When the (10-11) surface plane of Y4Rh2Au [R-3m] (slab thickness = 8.2 Å) is calculated with r2SCAN+SOC, the work function is 2.71 eV. We ran optPBE-vdW on Zr substituting for Hf (site 2 of 4) in Hf4S3Se4Te [P3m1] (25% Zr) and found that its DOS within ~0.4 eV of EF is 0.217 states/eV per atom. We ran r2SCAN meta-GGA on MgZnBiSbN4 [Pc] (remark: doubtful) and found that its hole effective mass mh* harmonically averaged over directions is 0.972 m_e. When HfZrTaTe2Se4 [Cm] is calculated with HSE06+D3(BJ), the calculated energy gap is 0.00 eV.